amorphous InGaZnO_x (In/Ga/Zn molar ratio 3/2/1), In atom (with a share of the trapped electrons; neighbours O at 2.15, 2.22, 2.26, 2.27 and 2.30 Å; nearest metal In at 2.81 Å; 2.7 Å from the defect) at interstitial H (charge -1; as a hydroxyl; nearest metals Zn at 2.3 Å, Ga at 2.5 Å, In at 2.7 Å, In at 2.7 Å and In at 2.7 Å) / r²SCAN (remark: not checked against measurements; a learned potential made the glass; it may ionize in a larger cell; metals trap two of the electrons, and in HSE06 such forms are almost never as stable as charge +1; includes a lasting rearrangement of the glass; without the cell's charged background, about 0.2 eV higher per unit of positive charge; with the core hole its sign may differ) / In 1s binding energy shift without final-state effects, relative to the In average in the defect-free film 0.07 eV / In 1s BE shift (initial state only, same atom, defective minus pristine) 0.10 eV
the reaction cyclo[C(CCH2)CHCH(O)CHCHCH]* + O* → cyclo[C(CCH)CHCH(O)CHCHCH]* + OH* on Mo(111) / rev-vdW-DF2 (remark: this method missed its lab check) / E_a relative to separately adsorbed reactants 0.98 eV
Ag [Fm-3m, no. 225], hop of a single In impurity into an adjacent Ag vacancy, jump vector (0, 0.5, 0.5) in fractional coordinates, jump length 2.9 Å / r²SCAN (remark: not checked against measurements) / migration barrier 0.42 eV
Br2 adsorbed on the bare (111) facet of Cu, coverage 1.14 per nm², reacted: split into 2 × Br (on Cu), 1 Br-Br bond opened / r2SCAN+rVV10 / shortest bond from adsorbate Br to surface Cu 2.48 Å
Ru(0001) with a quarter monolayer of atomic oxygen adsorbed at hcp hollows in a (2×2) arrangement, C atom (bonded to 3 H and C) of intact adsorbed acetic acid, surface coverage 0.99 nm⁻² / PBEsol ΔSCF on r2SCAN+rVV10 geometries (remark: the hole is probably overscreened in this small cell) / C 1s XPS peak position on a Fermi-referenced binding-energy scale calibrated with one measured line 285.60 eV
amorphous InGaZnO_x (In/Ga/Zn molar ratio 1/3/6), O atom (neighbours Ga at 1.86 Å (which has 4 O), Zn at 1.96 Å (4 O), In at 2.15 Å (6 O); 2.49 Å from the defect) at an O vacancy (charge +2; the missing O was bonded to 1 Ga and 3 Zn; nearest metals Zn at 2.1 Å, Ga at 2.3 Å, Zn at 2.5 Å, Zn at 2.6 Å and Zn at 3.1 Å) / r2SCAN ΔSCF (remark: not checked against measurements; a learned potential made the glass; includes a lasting rearrangement of the glass; without the cell's charged background, about 0.2 eV higher per unit of positive charge) / ΔBE(O 1s) relative to the O mean in the defect-free film -0.48 eV
complex of one oxygen vacancy and 2 fluorine atoms near the a-HfO2/a-InGaZnO4 interface, 0.0 Å into the a-HfO2 from interface 1 / r²SCAN (remark: one site in one model; a metastable level in HSE06; includes a wider rearrangement of the stack; the same calculation in HSE06 missed its lab check) / thermodynamic transition level ε(+2/+1) relative to the valence band maximum of amorphous InGaZnO4 0.97 eV / thermodynamic transition level ε(+1/0) relative to the valence band maximum of amorphous InGaZnO4 0.84 eV
step in which adsorbed MoF6 and adsorbed SiCl3 react to give adsorbed MoF5 and adsorbed SiCl3F on Si-terminated tetragonal MoSi2(112) / rev-vdW-DF2 (remark: this method missed its lab check; the path may rise further; only an estimate, as no saddle converged; further bonds break past the saddle) / E_a relative to separately adsorbed reactants 0.53 eV